[r2SCAN] Al2AsGa2Sb3 (Pm) (remark: doubtful: it includes the strain energy of another functional's geometry): energy of mixing ΔE_mix (reference states: GaAlSb2 and GaAlAs2, both in space group R3m) = 17.72 meV/atom